DFT results

Formula; Symmetry; Functional; v_L [km/s]; S-wave velocity V_S [km/s]; Characteristic Debye temperature Θ [K]; experiment
body-centered cubic Mo; -; RPBE; 6.38; 3.41; 448; longitudinal speed of sound = 6485 m/s, or 6.485 km/s (bcc, polycrystal), transverse speed of sound = 3.35 km/s (bcc), Debye temperature = 380 K (bcc, 298 K)
chalcopyrite CdGeAs₂; No. 122; vdW-DF2; 3.81; 2.13; 228; longitudinal speed of sound = 3.78 km/s, Debye temperature = 253 K (single crystal)
alpha-CaF₂; -; optB88-vdW; 6.65; 3.60; 498; longitudinal speed of sound = 6.66 km/s (fluorite, polycrystal), transverse speed of sound = 3.664 km/s (fluorite, 298 K, Hill average of single-crystal constants, pulse ultrasonic), Debye temperature = 474 K (fluorite, calorimetric)
B₆P; No. 166; LDA; 13.3; 8.55; 1370; Debye temperature = 1160 K (boron carbide type, from elastic constants, sound velocities)